the gas-phase dissociation TaCl3Br2 → TaCl3Br + Br / PBE0-D3(BJ)//ωB97X-D3(BJ) (remark: not checked against measurements) / dissociation energy at 0 K: 2.95 eV
gaseous C7F8⁻, doublet, anion of: octafluorotoluene / ωB97X-D3(BJ) / shortest distance between bonded carbon and fluorine atoms: 1.360 Å / longest C–F bond length: 1.401 Å / minimum C-C bond length: 1.369 Å / bond length r_max(C–C): 1.483 Å
β-Si3N4(0001) surface terminated with 6.0 NH2 and 6.0 NH per nm², band of the skeletal bend at C bonded to three C and Hf (mixed with the C-C stretch of CH3 bonded to C; skeletal bend at CH bonded to two C and Hf; the higher in wavenumber of 2 such; 4 modes per cell) at the reacting site after the step N-H* + Hf(MeCp)2Me(OMe) → N-Hf(MeCp)2(OMe)* + CH4, 1.5 nm² cell / GGA-PBEsol (remark: not checked against measurements; the product may have lower forms; less sure, as it couples to atoms that were held) / IIR per cell (E ⊥ surface): 1.1 km/mol
clean Mo(110), reaction Hf(NMe2)4 → C8H23HfN4* + H* (by C-H scission; Hf(NMe2)4 = tetrakis(dimethylamido)hafnium) at a full inhibitor layer of pyridine (bound by pyridine → C5H4N* + ½ H2; 4.6 per nm²), less one molecule per cell,, 1.54 nm² cell / r2SCAN+rVV10 (remark: not checked against measurements) / apparent barrier (transition state vs. separated reactants): 0.27 eV / activation energy from the adsorbed state: 0.99 eV / change in transition-state energy on inhibition, inhibited minus uninhibited, most favourable site on each surface: 3.52 eV / E(adsorbed products) − E(separated reactants): -0.33 eV
adsorbed Ir(PF3) on Ir(111) / rev-vdW-DF2 / sum of net atomic Bader charges over the adsorbate: -0.02 e / work-function difference between the surface with and without the adsorbate, one adsorbate per 1.03 nm²: -0.10 eV / wavenumber of the stiffest harmonic adsorbate mode: 838 cm^-1
Ga_S point defect in suspended monolayer GaS / rev-vdW-DF2 / favored charge state with the Fermi energy at the gap centre: 0.00 e
gaseous PdS, name: palladium monosulfide / r2SCAN-D4//ωB97X-D3(BJ) (remark: the singlet is spin-contaminated, so the true gap is probably about twice this) / triplet-to-singlet electronic energy change: 0.53 eV
low-density amorphous InGaZnO4 (4.75 g/cm³), Zn atom (bonded to 4 O; to 3 O without the defect; 3.82 Å from the defect) at an O vacancy (charge 0; the missing O was bonded to 3 In; nearest metals In at 1.9 Å, In at 2.1 Å, In at 2.4 Å, Ga at 3.3 Å and Ga at 3.6 Å) / r²SCAN (remark: not checked against measurements; a learned potential made the glass; with the core hole its sign may differ) / initial-state ΔBE(Zn 1s) vs. the Zn mean in the defect-free film: 0.51 eV / initial-state Zn 1s core-level shift (CLS) from the same atom's binding energy in the pristine structure: 0.23 eV
a 4-atom Ta cluster on monolayer h-BN, lowest form found, unreacted with the surface / rev-vdW-DF2 (remark: the same calculation in r2SCAN+rVV10 missed its lab check) / Eb/n relative to isolated adatoms (positive = attractive): 4.04 eV / adatom detachment energy (one atom, final state an isolated adatom): 4.57 eV / formation energy per atom with respect to bulk metal: 3.52 eV / per-atom atomisation energy of the adsorbed cluster into gas-phase atoms, leaving the clean slab: 4.74 eV / energy cost of dividing into two surface-bound clusters with 2 and 2 atoms: 6.55 eV
Ti(CH3)2Cp2 adsorbed on Si-terminated TiSi(210) (axes b < c < a) / detailed balance with unit sticking on rev-vdW-DF2 (remark: this method missed its lab check on binding energies) / log10 of the thermal desorption rate constant k_des in s⁻¹ at 200 °C: 6.8 / log10 of the thermal desorption rate constant k_des in s⁻¹ at 300 °C: 8.7 / log10 of the thermal desorption rate constant k_des in s⁻¹ at 400 °C: 9.9
the gas-phase dissociation NbOCl3 → NbCl3 + O / ωB97M-V//ωB97X-D3(BJ) (remark: not checked against measurements; unsure, as CCSD(T) disagrees) / dissociation energy at 0 K: 7.30 eV
α-quartz SiO2 (space group P3_221), vacancy–tin complex (v_O–Sn_Si), charge 0 / r²SCAN / O Bader charge averaged over 2 atoms located 3.4 Å from the center of the defect: -1.62 e / O Bader charge (one atom, 3.6 Å from the defect center): -1.62 e / Si Bader charge averaged over 2 atoms located 3.7 Å from the center of the defect: 3.22 e / O Bader charge (one atom, 3.9 Å from the defect center): -1.62 e
H-passivated Ge(100)-2×1 with each dimer atom bonded to one H, reaction SiH3Me → SiH2Me* + H* (SiH3Me = methylsilane), 1.28 nm² cell / HSE06-D3(BJ)//r2SCAN+rVV10 (remark: not checked against measurements) / E(adsorbed products) − E(separated reactants): -0.33 eV
monoclinic (P21/c) ZrO2 with Ge on 6.25% of the cation sites, clamped to the polar phase's (001) plane at +1% biaxial strain, in its own lowest orientation, one quasi-random Zr30Ge2O64 cell / r2SCAN+rVV10 / mean net Bader charge of Ge: 2.53 e / mean net Bader charge of Zr: 2.68 e / mean net Bader charge of O: -1.34 e
freestanding (110)-oriented tetragonal ZrO2 (P42/nmc) thin film with a thickness of 6 cation layers, indexed on a 3.6 × 3.6 × 5.2 Å cell, 2×1 cell, bare, held to its symmetry / one-shot HSE06 on r2SCAN+rVV10 orbitals and geometries (remark: not checked against measurements; keeps its phase only while its symmetry is held; the k-mesh can miss a band edge) / bulk-referenced electron affinity (average of the two surfaces): 3.42 eV
Si–N bond scission by NH4⁺/HF2⁻ in water for the Si(NHSiH3)2(OH)-NHSiH3 cluster model of silicon nitride, 3 further explicit waters, etchant at 1 mol/L, its parts already together, associative path / ωB97M-V/C-PCM//B3LYP-D4 (remark: this method missed its lab check; the change with temperature is unreliable; ωB97M-V's Si-N barriers are far below those from measured etch rates) / lg(k/s⁻¹) per bond from Eyring theory at 80 °C and c(preassociated etchant) = 1 mol/L: 1.5